ordered NbAs0.25P0.75 (space group C2, no. 5), (001) plane strained biaxially by +0.8% | DFT (r2SCAN) | D(E) averaged from about 0.2 eV below to about 0.2 eV above EF 0.118 states/eV per atom | energy relative to the unstrained structure 2.515 meV/atom | mean in-plane normal stress in the tension-positive convention 3.279 GPa